- Mg8Mn3O11 (R-3m): r²SCAN+U ⟨V_Bader⟩(Mg) 4.5 Å³, ⟨V_Bader⟩(Mn) 9.3 Å³, ⟨V_Bader⟩(O) 13.7 Å³
- Sr3Au4P2 (#12): DFT (r2SCAN) minimum gold–phosphorus bond distance d_min 2.48 angstrom, minimum strontium–gold bond distance d_min 3.23 angstrom, minimum strontium–phosphorus bond distance d_min 3.24 angstrom
- Ca3Ir2As4 (#12), 193Ir Mössbauer spectrum: DFT (r2SCAN) δ_IS (Ir, rel. to Ir metal) -0.45 mm/s
- BaSe2S (#9): r²SCAN + spin-orbit coupling spin splitting of the valence band 8 meV, coefficient α of the SOC-induced valence-band spin splitting 0.13 eV Å, conduction-electron spin splitting 0.00 meV, conduction band spin splitting parameter α_c 0.06 eV Å
- Pd2Pt5Bi (#55): DFT (r2SCAN) electronic density of states at the Fermi level N(E_F) 0.88 per eV per atom
- C18H12FNO3 (P-1): hybrid DFT (HSE06) theoretical E_gap 1.96 eV
- Fr3IrH6 (Fm-3m): DFT (r2SCAN) average Bader charge of Fr 0.79 e, average Bader charge of Ir 0.12 e, average Bader charge of H -0.42 e
- K3EuGe2O7 (#194): hybrid DFT (HSE06) theoretical E_gap 3.78 eV
- Ag7Ge (#225): DFT (r2SCAN) CIELAB lightness 92, color coordinate a* 1, CIE b* 4, chroma C* 4
- La12GeSi6 (#204): DFT (r2SCAN) Ge 4p orbital occupancy per atom 3.2, barycentre of the filled part of the Ge 4p band referenced to the Fermi energy -1.65 eV, Si 3p orbital occupancy per atom 2.8, barycentre of the filled part of the Si 3p band referenced to the Fermi energy -2.33 eV
- NbMnP2 (Pnma): DFT (r2SCAN) bulk modulus B_0 136 GPa
- MgZrPd2Cu2Al2 (#115): DFT (r2SCAN) mean imaginary part of the interband dielectric function from 800 to 2500 nm 35
- FeGaCm3S7 (#173): DFT (r2SCAN) EFG V_zz (Fe) 15.3 ×10²¹ V/m², EFG asymmetry (Fe) 0.24, EFG V_zz (Ga) -0.30 ×10²¹ V/m², EFG asymmetry (Ga) 0.19, magnitude of C_Q(Ga) 1.25 MHz, highest ν_NQR(Ga) 0.628 MHz
- Co2FeGa (Fm-3m): DFT (r2SCAN) R(450 nm) 54 %, R(550 nm) 72 %, R(633 nm) 61 %, R(650 nm) 60 %
- Sr3Zn3Si (C2/m): DFT (r2SCAN) unscreened plasma frequency 2.62 eV, rms electron group velocity at E_F 3.40 ×10⁵ m/s, ρ_0 × λ 27.0 ×10⁻¹⁶ Ω m², ħω_p,min 1.80 eV, maximum plasma frequency 3.36 eV, ρ_0λ along the best axis 17.5 ×10⁻¹⁶ Ω m²
- NiIrAu (#129), 193Ir Mössbauer spectrum: DFT (r2SCAN) δ_IS (Ir, rel. to Ir metal) 0.29 mm/s
- TlAgVI6 (#5): r²SCAN+U+rVV10 abs(m_spin) on V (SOC) 2.05 μB
- GaGeI3 (Cmcm): r²SCAN+rVV10 distance to the convex hull 155 meV atom⁻¹, crystal binding energy relative to isolated atoms 2.57 eV per atom, ρ 5.16 g/cc, formation energy per atom including spin-orbit coupling -0.266 eV per atom
- BaAgAsS4 (#82): r²SCAN+rVV10 volume per atom 29.2 Å^3/atom
- Sc3Mg2Ag4 (#164): DFT (r2SCAN) ρλ along the worst axis 15.9 ×10⁻¹⁶ Ω m²
- CoPd6Zn (#123): DFT (r2SCAN) average Bader charge of Co 0.60 e, average Bader charge of Pd -0.19 e, average Bader charge of Zn 0.56 e
- CsYBe2Br8 (#148): r²SCAN+rVV10 shifted to the HSE06 gap optical absorption edge at 1 μm⁻¹ (direct transitions only) 4.46 eV, theoretical absorption onset energy minus bandgap 0.06 eV, optical absorption edge at 10 μm⁻¹ (direct transitions only) 5.14 eV, coefficient of direct absorption for 589 nm light 0.00 per μm, theoretical maximum power conversion efficiency of a 0.5 μm thick solar cell from direct absorption 0.0 %
- CaY5N6 (#12): DFT (r2SCAN) CIELAB lightness 53, color coordinate a* 0.00, CIE b* 2, chroma C* 2
- Fe4Ni5Rh2 (P-1): DFT (r2SCAN) Fe 3d projected DOS at the Fermi level (states/eV per Fe atom) 0.56, Ni 3d projected DOS at the Fermi level (states/eV per Ni atom) 0.65, Rh 4d projected DOS at the Fermi level (states/eV per Rh atom) 0.63